Simulation summary

At the rMS-RPBEl level, SrPt3Al2 (space group P6/mmm) shows a formation energy of -1.0 eV per atom.
At the PBEsol level, CaH2CdO2Cl2 (space group P3m1) shows a formation energy of -1.7 eV per atom.
At the SCAN level, ScRh2Si2 (space group I4/mmm) shows a formation energy of -1.1 eV per atom.
At the RPA@r2SCAN level, Pd2Mg3 (space group P-3m1) shows a formation energy of -0.6 eV per atom.